Calculated properties

formula  space group  theory  result
ZrBrCl  Pnma  HSE06 hybrid DFT  computed E_g 1.21 eV
Zr3AuN  Pm-3m  r2SCAN meta-GGA  volume per atom 17.6 Å³ per atom